Simulation summary

Compound & Symmetry & Case & Method & Result & lab value \\
\hline
VSc2O5 & No. 1 & - & r²SCAN & E_form -3.40 eV per atom & - \\
Pd4Ca3Ge4 & No. 71 & - & r²SCAN & intermediate principal plasma energy normalized to the largest 0.83; α_sol (flat surface) 46 %; daylight transmittance at a film thickness of 200 nm 0.00 %; localised surface plasmon Q factor (−ε_1/ε_2) for 555 nm light 0.00; reflectivity at 555 nm 47 %; ΔR between polarizations at 555 nm 7 points & - \\
Zn2Ge3O8 & P4332 & - & r²SCAN & lattice thermal conductivity along the a axis at 300 K from the Boltzmann transport equation with r2SCAN 10.96 W/mK; BTE-calculated b-direction phonon thermal conductivity κ_ph at 300 K in r2SCAN 10.96 W/mK; lattice thermal conductivity along the c axis at 300 K (BTE, r2SCAN) 10.96 W/mK; MFP below which phonons contribute 50% of κ_lat at 300 K (r²SCAN, BTE) 145.6 nm; isotopically pure average lattice thermal conductivity at 300 K (r2SCAN, BTE) 11.09 W/mK; fractional four-phonon contribution to the inverse lifetime of heat-carrying phonons at 300 K from Boltzmann transport theory at the r2SCAN level 3.1 % & - \\
perovskite SrIrO3 & Pnma & - & r²SCAN & ΔR between polarizations at 555 nm 2 points & - \\
Zr6P2N & No. 12 & - & r²SCAN & hyperbolic window width ΔE 0.00 eV; C* 2; CIELAB lightness 77; a* value 0.00; yellowness (b*) 1; plasma energy (minimum over polarisation directions) 2.09 eV & - \\
Pt2MnSe6 & No. 12 & - & r²SCAN & highest magnetic moment on any atom 3.29 μ_B; net magnetization 0.00 T; E(lowest non-FM order) − E(FM) -1 meV per magnetic atom & - \\
Fe4NiLi3O8 & No. 115 & - & r2SCAN+U & magnetic moment per atom 0.00 μB per atom & - \\
BaIBr & No. 62 & - & TASK & calculated E_g^dir − E_g (TASK) 0.00 eV & - \\
pseudobrookite Ti2CoO5 & - & - & r2SCAN+U with the gap of HSE06, with independent particles & extinction coefficient k of the film at 248 nm 0.82; optical constant n of the film at a wavelength of 248 nm 2.77 & - \\
KTlS3 & Cmc21 & - & r2SCAN+rVV10 & E_form -0.60 eV per atom & - \\
Mo3Ta (210) surface & No. 223 & - & r²SCAN & work function φ 4.19 eV & - \\
CaAgGa & Pnma & - & r²SCAN & calculated bandgap energy 0.00 eV & - \\
AuSr2Sb & No. 225 & - & r²SCAN & shear modulus of elasticity 24 GPa; E 60 GPa & - \\
Cd4Te3S & No. 160 & - & HSE & calculated E_g (direct) 1.06 eV; mass per unit volume 5.48 g/cm³; decomposition energy ΔE_d (compound minus competing phases) 40 meV atom⁻¹ & - \\
AlTa2C MAX phase & - & - & r²SCAN & bulk elastic modulus 208 GPa & bulk modulus = 251 GPa (MAX phase) \\
BeCd4Te5 & No. 44 & - & r2SCAN+rVV10 & average volume per atom 31.9 Å^3/atom & - \\
AlAg2BSe4 & No. 82 & - & perturbation theory (r2SCAN) & ε_∞ used in AMSET 7.0 & - \\
Sc2Sr3O6 & No. 139 & temperature: 300 & self-consistent phonons (a learned potential corrected by PBEsol, on DFT's structure as the potential relaxed it when warm) & SCPH anharmonicity parameter σ for classical nuclei at 300 K with a PBEsol-corrected interatomic potential 0.27 & - \\
Fe3Mn2 & No. 15 & - & r²SCAN & average volume per atom 13.3 Å^3/atom & - \\
TiO5S & No. 15 & - & r2SCAN+rVV10 & magnetic moment per atom 0.00 μB per atom & - \\
Os2ZrSc (311) surface & No. 225 & - & r²SCAN & work function φ 3.44 eV & - \\
TiGeO4 & Cmmm & - & r2SCAN+rVV10 & bulk elastic modulus 247 GPa & - \\
NH4MnF3 & Pnma & - & r2SCAN+U & average volume per atom 8.4 Å^3/atom & - \\
Ca8N5 & No. 12 & - & r²SCAN & bulk elastic modulus 51 GPa & - \\
RhNi4La & No. 65 & - & r²SCAN & hyperbolic window width ΔE 0.00 eV; C* 3; CIELAB lightness 82; a* value 1; yellowness (b*) 3; plasma energy (minimum over polarisation directions) 3.57 eV & - \\
InGd2SbO7 & No. 74 & - & r²SCAN & shear modulus of elasticity 91 GPa; E 233 GPa & - \\
Mo5Nb3 & No. 229 & - & r²SCAN & intermediate principal plasma energy normalized to the largest 1; α_sol (flat surface) 32 %; daylight transmittance at a film thickness of 200 nm 0.00 %; localised surface plasmon Q factor (−ε_1/ε_2) for 555 nm light 0.01; reflectivity at 555 nm 58 %; ΔR between polarizations at 555 nm 0 points & - \\
TlRb2SbBr6 & No. 225 & - & r2SCAN+rVV10 & mass per unit volume 4.10 g/cm³; decomposition energy ΔE_d (compound minus competing phases) 74 meV atom⁻¹; cohesive energy per atom 2.79 eV per atom & - \\
garnet-type Y2Sr3Ge3O12 & - & - & HSE & magnetic moment per atom 0.00 μB per atom & - \\
Cu3PSe2S2 & Pmn21 & - & Boltzmann equation in r2SCAN & ratio of coherence conductivity κ_c to total lattice thermal conductivity κ_L at 300 K (BTE with the r2SCAN functional) 5.07 %; κ_ph anisotropy ratio (max/min, 300 K, r2SCAN-BTE) 1.37; κ_lat along the lowest-conductivity axis (T = 300 K, BTE, r²SCAN) 2.20 W/mK; ⟨Γ/ω⟩ (phonon BTE, r2SCAN, 300 K) 3.55 %; isotropic average of the lattice thermal conductivity at 300 K at the r2SCAN level 2.61 W/mK & - \\
Sn4SrO9 (10-10) surface & No. 150 & - & r²SCAN & E_surf 0.79 J/m2 & - \\
Zr5Ge2Sb2 & Cmce & - & r2SCAN+rVV10 & mass per unit volume 7.36 g/cm³; decomposition energy ΔE_d (compound minus competing phases) 10 meV atom⁻¹; cohesive energy per atom 5.77 eV per atom; DOS(E_F) 0.38 per eV per atom & - \\